Computed values

Crystal  Space group  Case  Method  d_min(C–C) [Å]
Sn2Zn2Cu4CSe7  P1, no. 1  dopants close together  r2SCAN  3.489
Nb6CS7  P1, no. 1  mid pair  r2SCAN  3.729
Mg2Cr2Fe4B7C  C2/m  far pair  PBEsol  3.373